With DFT (PBEsol), we obtain for ScTe (No. 194) (under uniaxial strain of +3% in the [0001] direction, other dimensions fixed) an E_strained − E_unstrained of 6.494 meV/atom and a uniaxial normal stress (compression negative) of 2.877 GPa.
Calculations on hcp Y (-1.2% isotropic strain within the (0001) plane) with PET-OMat-S (machine-learned potential) yield an E_strained − E_unstrained of 1.794 meV/atom and a mean biaxial stress (tension positive) of -0.734 GPa.
With MACE-MPA-0 (machine-learned potential), we obtain for CoCuGe2Mn2 (No. 187) (under uniaxial strain of -0.8% in the [1-100] direction) an E_strained − E_unstrained of 0.475 meV/atom and a uniaxial normal stress (compression negative) of -1.460 GPa.
Calculations on Cu3Te2 (P4mm) (+1.5% biaxial strain in the (001) plane) with PET-OMat-S (machine-learned potential) yield an E_strained − E_unstrained of 2.327 meV/atom and a mean biaxial stress (tension positive) of 1.212 GPa.
Calculations on Al2GaInP4 (No. 160) (+1.5% isotropic strain within the (10-10) plane) with PBE+D3 yield an E_strained − E_unstrained of 4.702 meV/atom and a mean biaxial stress (tension positive) of 2.226 GPa.
With SevenNet-l3i5+D3(BJ) (machine-learned potential), we obtain for cubic BiK3 (under uniaxial strain of +1% in the [110] direction) an E_strained − E_unstrained of 0.138 meV/atom and a uniaxial normal stress (compression negative) of 0.116 GPa.
With PET-OMat-S (machine-learned potential), we obtain for Al8BC5 (No. 166) (under uniaxial strain of +0.8% in the [0001] direction) an E_strained − E_unstrained of 0.733 meV/atom and a uniaxial normal stress (compression negative) of 2.447 GPa.
Calculations on Ge6SiSn5 (No. 157) (+1% isotropic strain within the (0001) plane) with DFT (PBE) yield an E_strained − E_unstrained of 1.930 meV/atom and a mean biaxial stress (tension positive) of 1.085 GPa.
With MACE-MPA-0 (machine-learned potential), we obtain for W2CoAl5 (P4/mmm) (+1% uniaxial strain along [100]) an E_strained − E_unstrained of -0.050 meV/atom and a uniaxial normal stress (compression negative) of -0.109 GPa.
Calculations on wurtzite AsGa (-1.2% isotropic strain within the (0001) plane) with GFN1-xTB (tight binding) yield an E_strained − E_unstrained of 2.646 meV/atom and a mean biaxial stress (tension positive) of -1.538 GPa.
With PET-OMat-S+D3(BJ) (machine-learned potential), we obtain for HfS4Sn (No. 164) (under uniaxial strain of -1% in the [11-20] direction) an E_strained − E_unstrained of 0.876 meV/atom and a uniaxial normal stress (compression negative) of -1.285 GPa.
With DFT (PBEsol), we obtain for wurtzite GaN (No. 186) (+3% isotropic strain within the (11-20) plane) an E_strained − E_unstrained of 23.90 meV/atom and a mean biaxial stress (tension positive) of 10.73 GPa.
With PET-OMat-S (machine-learned potential), we obtain for MoN2Ti (No. 9) (+1.5% (100) biaxial strain, out-of-plane dimension fixed) an E_strained − E_unstrained of 9.769 meV/atom and a mean biaxial stress (tension positive) of 10.06 GPa.
Calculations on CdHgS4Zn2 (No. 156) (-3% (0001) biaxial strain, out-of-plane dimension fixed) with MACE-MPA-0 (machine-learned potential) yield an E_strained − E_unstrained of 17.98 meV/atom and a mean biaxial stress (tension positive) of -4.422 GPa.
Calculations on SiTi (No. 65) (+3% isotropic strain within the (001) plane) with DFT (LDA) (remark: doubtful) yield an E_strained − E_unstrained of 14.38 meV/atom.
With DFT (LDA), we obtain for a 2D slab of Cl6NiRu (isotropic in-plane strain of +0.5%) an E_strained − E_unstrained of 0.405 meV/atom and an average in-plane stress (tensile positive) of 0.355 N/m.
With DFT (PBE), we obtain for Ba2O9SrTi3 (No. 123) (under uniaxial strain of +0.5% in the [001] direction) an E_strained − E_unstrained of 0.242 meV/atom and a uniaxial normal stress (compression negative) of 1.162 GPa.
Calculations on a 2D slab of Ge2S5SbSc (isotropic in-plane strain of +2%) with PET-MAD-S 1.6 (machine-learned potential) yield an E_strained − E_unstrained of 5.495 meV/atom and an average in-plane stress (tensile positive) of 3.043 N/m.
With MACE-MPA-0 (machine-learned potential), we obtain for Fe2PdRu (No. 123) (-1.5% isotropic strain within the (100) plane) (remark: not the ground state) an E_strained − E_unstrained of 0.330 meV/atom and a mean biaxial stress (tension positive) of -0.045 GPa.
With DFT (LDA), we obtain for anti-La2O3-type Mg3Sb2 (under uniaxial strain of +1.6% in the [0001] direction, other dimensions fixed) an E_strained − E_unstrained of 1.658 meV/atom and a uniaxial normal stress (compression negative) of 1.342 GPa.
Calculations on cubic perovskite CsI3Sn (under uniaxial strain of +2% in the [001] direction, other dimensions fixed) with SevenNet-l3i5 (machine-learned potential) yield an E_strained − E_unstrained of 2.132 meV/atom and a uniaxial normal stress (compression negative) of 0.684 GPa.
Calculations on FePt (No. 166) (-2% isotropic strain within the (0001) plane) with MACE-MPA-0 (machine-learned potential) (remark: not the ground state) yield an E_strained − E_unstrained of 11.94 meV/atom and a mean biaxial stress (tension positive) of -7.160 GPa.
Calculations on NaIO2F2 (Cmcm) (+2.4% biaxial strain in the (010) plane) with DFT (PBEsol) yield an E_strained − E_unstrained of 3.680 meV/atom and a mean biaxial stress (tension positive) of 1.846 GPa.
With DFT (PBE), we obtain for beta-Al2Ca3N4 (under uniaxial strain of -2% in the [001] direction) an E_strained − E_unstrained of 2.507 meV/atom and a uniaxial normal stress (compression negative) of -2.949 GPa.
With DFT (PBE), we obtain for As4Ga5P (No. 160) (+1% isotropic strain within the (0001) plane) an E_strained − E_unstrained of 1.966 meV/atom and a mean biaxial stress (tension positive) of 1.459 GPa.
Calculations on Mo3S8Ta (No. 44) (under uniaxial strain of +1% in the [001] direction) with vdW-DF yield an E_strained − E_unstrained of 1.017 meV/atom and a uniaxial normal stress (compression negative) of 1.618 GPa.
With DFT (PBEsol), we obtain for C4Si3Sn (No. 156) (+3% (0001) biaxial strain, out-of-plane dimension fixed) an E_strained − E_unstrained of 30.47 meV/atom and a mean biaxial stress (tension positive) of 13.14 GPa.
Calculations on chalcopyrite CuGaSe2 (+1% isotropic strain within the (001) plane) with DFT (PBE) yield an E_strained − E_unstrained of 1.016 meV/atom and a mean biaxial stress (tension positive) of 0.741 GPa.
Calculations on Fe7Mn (No. 10) (+3% isotropic strain within the (001) plane) with PET-OMat-S (machine-learned potential) yield an E_strained − E_unstrained of 17.14 meV/atom and a mean biaxial stress (tension positive) of 7.710 GPa.
Calculations on D019 Ti3Ga (P63/mmc) (+3% shear strain between [11-20] and [0001]) with PET-OMat-S (machine-learned potential) yield an E_strained − E_unstrained of 2.656 meV/atom and a τ_shear of 1.755 GPa.
With MACE-MPA-0 (machine-learned potential), we obtain for alpha-NiS (+1% isotropic strain within the (0001) plane) an E_strained − E_unstrained of 1.638 meV/atom and a mean biaxial stress (tension positive) of 1.938 GPa.
Calculations on hcp Ag (-2.4% isotropic strain within the (0001) plane) with PBE+D3(BJ) (remark: doubtful) yield an E_strained − E_unstrained of 13.78 meV/atom.